First-principles data

a monolayer of SnSe isostructural with SnS (at +4% strain along the zigzag axis with the other axis held, in a form with the polar displacement turned along the zigzag axis, on the polar form's lattice) was studied in DFT (LDA) (remark: not checked against measurements; the polar form is unstable), where its energy relative to the polar form equals -14.76 meV per 4-atom cell. Within DFT (LDA), a monolayer of GeS isostructural with SnS (at +4% strain along the zigzag axis with the other axis held, in a form with the cell's two metals shifted opposite ways, on the polar form's lattice) (remark: not checked against measurements) is found to have an energy relative to the polar form of 77.17 meV per 4-atom cell. a monolayer of GeSe isostructural with SnS (at +2% strain along the zigzag axis with the other axis held, in a form with the polar displacement turned along the zigzag axis, on the polar form's lattice) was studied in DFT (LDA) (remark: not checked against measurements), where its energy relative to the polar form equals 7.82 meV per 4-atom cell.